| crystal | symmetry | system | method | density of states within about 0.4 eV of the Fermi level [states/eV per atom] |
|---|---|---|---|---|
| TaWRu6 | P4/mmm | - | r²SCAN+SOC | 0.984 |
| La3GaO | C2/m | - | AM05 | 0.962 |
| MoCo3Si4 | R3 | - | rMS-RPBEl | 0.694 |
| TaRu3 intermetallic | P63/mmc | neutral V_Ru center, 24-atom host supercell | TM | 1.101 |